diamond cubic Si, interstitial Sc, charge 0, spin 3/2, about Td symmetry, nucleus: Si with 4 Si at 2.32 to 2.35 Å, 4.82 Å from the atom with the most spin, mean of 4 alike; PBEsol on HSE06 geometries (remark: the ground state is unsure; sensitive to the k-mesh); spin-up minus spin-down electron count in the atom's Voronoi cell 0.016 electrons
zinc-blende SiGe, native Ge interstitial, an ordered alloy, charge +1, spin 1/2, about Cs symmetry, nucleus: Si with 2 Si at 2.44 Å and 4 Ge at 2.47 to 2.62 Å, part of the defect and with the most spin; r2SCAN on HSE06 geometries (remark: this charge is never the stable one); spin-up minus spin-down electron count in the atom's Voronoi cell 0.301 electrons
4H-SiC (space group P63mc), interstitial W, 4H polytype, charge +3, spin 1/2, about Cs symmetry, nucleus: Si with 4 C at 1.83 to 1.99 Å and 1 W at 2.50 Å, 2.5 Å from the atom with the most spin, mean of 2 alike; r2SCAN on HSE06 geometries; spin-up minus spin-down electron count in the atom's Voronoi cell 0.024 electrons
monoclinic HfO₂, Hf-site Mn, charge +2, spin 5/2, about C1 symmetry, nucleus: Mn with 6 O at 1.83 to 2.05 Å, part of the defect and with the most spin; r2SCAN on HSE06 geometries; spin-up minus spin-down electron count in the atom's Voronoi cell 2.820 electrons
HfZrO₄ (space group Pc), pair made of an O vacancy and O-site C, polar orthorhombic phase, Hf and Zr in alternate (001) planes, charge -1, spin 1/2, on the O site with 1 Hf and 2 Zr at a mean 2.11 Å and the O site with 2 Hf and 2 Zr at a mean 2.19 Å, about C1 symmetry, nucleus: Hf with 6 O at 2.09 to 2.29 Å and 1 C at 2.15 Å, 6.14 Å from the atom with the most spin; PBEsol on HSE06 geometries (remark: this charge is never the stable one); spin-up minus spin-down electron count in the atom's Voronoi cell 0.019 electrons
beta-Si₃N₄, pair made of a N vacancy and N-site O, charge -1, spin 1/2, on the N site with 3 Si at a mean 1.73 Å and the N site with 3 Si at a mean 1.74 Å, about Cs symmetry, nucleus: Si with 3 N at 1.73 to 1.78 Å and 1 Si at 2.33 Å, 2.33 Å from the atom with the most spin, mean of 2 alike; DD-PBE0 on HSE06 geometries; spin-up minus spin-down electron count in the atom's Voronoi cell 0.040 electrons
cubic GaAs, Ga vacancy, charge 0, spin 3/2, about C3v symmetry, nucleus: As with 3 Ga at 2.45 to 2.46 Å, 3.85 Å from the atom with the most spin, mean of 3 alike; DD-PBE0 on HSE06 geometries; spin-up minus spin-down electron count in the atom's Voronoi cell 0.350 electrons
zinc-blende InP (space group F-43m), interstitial In, charge +2, spin 1/2, about Td symmetry, nucleus: P with 5 In at 2.62 to 2.69 Å, 2.62 Å from the atom with the most spin, mean of 4 alike; r2SCAN on HSE06 geometries; spin-up minus spin-down electron count in the atom's Voronoi cell 0.052 electrons
InGaZnO₄ (space group P2/m), pair made of antisite Zn on the Ga sublattice and Ga-site Si, Ga and Zn ordered in rows, charge +1, spin 1/2, about C1 symmetry, nucleus: Zn with 5 O at 1.95 to 2.17 Å, part of the defect, 2.15 Å from the atom with the most spin; PBEsol on HSE06 geometries; spin-up minus spin-down electron count in the atom's Voronoi cell 0.008 electrons
quartz (SiO₂) (space group P3₂21), pair made of interstitial F and Si-site Ge, charge 0, spin 1/2, about C1 symmetry, nucleus: F with 1 Ge at 1.82 Å and 1 O at 2.02 Å, part of the defect, 2.02 Å from the atom with the most spin; r2SCAN on HSE06 geometries (remark: HSE06, which gave the structure, may spread the hole too far); spin-up minus spin-down electron count in the atom's Voronoi cell 0.243 electrons
HfSiO4 (space group I41/amd), vacancy of O next to interstitial H, charge 0, spin 1/2, about Cs symmetry, nucleus: Si with 1 H at 1.47 Å and 3 O at 1.62 Å, 3.18 Å from the atom with the most spin; PBEsol on HSE06 geometries (remark: this charge is never the stable one); spin-up minus spin-down electron count in the atom's Voronoi cell 0.060 electrons
baddeleyite (ZrO₂), Zr-site Ti, charge +2, spin 1, about C1 symmetry, nucleus: Zr with 7 O at 2.02 to 2.33 Å, 2.33 Å from the atom with the most spin; DD-PBE0 on HSE06 geometries (remark: a lower, rearranged state exists); spin-up minus spin-down electron count in the atom's Voronoi cell -0.020 electrons